With r²SCAN, we obtain for interstitial Br diffusion in TaN (space group #187) (in its equilibrium configuration Br kicks out a host N atom and occupies its site) (remark: not checked against measurements; the small cell strains the interstitial, raising its energy; the small cell strains the saddle, raising its energy; a lower path may have been missed; reaching this path from the most stable site may cost more) a diffusion barrier along [001] without ZPE correction of 5.43 eV and a migration energy Em along [001] including zero-point energy of 5.41 eV.